Formula, Symmetry, Theory, Result
Sc6SbP3S2, C2/m, DFT-r2SCAN, interband ε2 (3 eV) 11; interband ε2 (5 eV) 8.4
W2C, P-31m, DFT-r2SCAN, interband ε2 (3 eV) 18; interband ε2 (5 eV) 12
MoMnIrSi, F-43m, DFT-r2SCAN, interband ε2 (0.5 eV) 14; interband ε2 (0.75 eV) 10; interband ε2 (1 eV) 19; interband ε2 (1.25 eV) 15; interband ε2 (1.5 eV) 14; interband ε2 (2 eV) 24
Co2FeAl, Fm-3m, DFT-r2SCAN, interband ε2 (3 eV) 17; interband ε2 (5 eV) 5.9
IrCuIn4, P4/mmm, DFT-r2SCAN, interband ε2 (0.5 eV) 52; interband ε2 (0.75 eV) 45; interband ε2 (1 eV) 36; interband ε2 (1.25 eV) 18; interband ε2 (1.5 eV) 13; interband ε2 (2 eV) 11
Ti3In, Pm-3m, DFT-r2SCAN, interband ε2 (0.5 eV) 14; interband ε2 (0.75 eV) 29; interband ε2 (1 eV) 32; interband ε2 (1.25 eV) 30; interband ε2 (1.5 eV) 32; interband ε2 (2 eV) 24
ordered Ba0.5Ca0.5Pt2, F-43m, DFT-r2SCAN, interband ε2 (3 eV) 11; interband ε2 (5 eV) 6.5
CrTe2, Cmce, r²SCAN+rVV10, interband ε2 (3 eV) 9.1; interband ε2 (5 eV) 6.0
Ba2PtCu, P21/m, DFT-r2SCAN, interband ε2 (0.5 eV) 17; interband ε2 (0.75 eV) 12; interband ε2 (1 eV) 13; interband ε2 (1.25 eV) 17; interband ε2 (1.5 eV) 16; interband ε2 (2 eV) 11
HfZr4Ru, C2/m, DFT-r2SCAN, interband ε2 (3 eV) 19; interband ε2 (5 eV) 9.9
ordered In0.25Ga0.5Al0.25, P4/mmm, DFT-r2SCAN, interband ε2 (3 eV) 3.9; interband ε2 (5 eV) 0.92
BaIrSnGe, P4/nmm, DFT-r2SCAN, interband ε2 (3 eV) 8.5; interband ε2 (5 eV) 6.1